Computed values

Task: estimate the rev-vdW-DF2 result for cobalt ditelluride (CoTe₂) (P6₃/mmc) (remark: doubtful).
Answer: relative energy vs. the Pnnm polymorph 127.0 meV/atom

Task: estimate the MACE-MPA-0 (machine-learned potential) result for Ta₃VSe₁₀ (Cm) (-1% (001) biaxial strain) (remark: doubtful: it relaxed to a cell whose proportions differ from the given one's by over 8%).
Answer: V/N 30.3 Å3/atom

Task: estimate the GGA-PBE result for Ga₅AlP₆ (P3m1) (-1% (0001) biaxial strain).
Answer: strain perpendicular to the (0001) plane 0.372 %

Task: estimate the PBE+D3(BJ) result for ordered MoS₁.₂₅Se₀.₇₅ (Cm) (under biaxial strain of -3.6% in the (100) plane, other dimensions fixed).
Answer: harmonic average of the effective mass of holes over crystal directions 1.017 m0, E_strain 42.54 meV/atom and average in-plane normal stress (+ tensile, − compressive) -10.99 GPa